HP-clinoenstatite MgSiO₃ by Boltzmann equation in r²SCAN -> relative coherence contribution to the lattice thermal conductivity at 300 K (BTE, r2SCAN) 4.59 %, κL anisotropy (max/min) at 300 K from the r²SCAN phonon BTE 2.04, κ_lat along the lowest-conductivity axis (T = 300 K, BTE, r²SCAN) 9.28 W/m·K, ⟨Γ/ω⟩ (phonon BTE, r2SCAN, 300 K) 0.96 %, r²SCAN-calculated mean κph at 300 K 12.59 W/m·K [experimental value: MgSiO3 (enstatite, Pbca): thermal conductivity 4.34 W/(m K) (293 K)]
cubic ScNi (space group Pm3̄m, no. 221) by Meep, on r²SCAN -> wire grid polarizer contrast ratio at 193 nm 8.6 dB, pass-axis transmittance of the wire grid at 193 nm 25 %
tetragonal Ca₂TiO₄ (space group P4₁22, no. 91) by r2SCAN -> incompressibility 120 GPa
InSbBr6 (space group C2) by r²SCAN+rVV10 -> incompressibility 14 GPa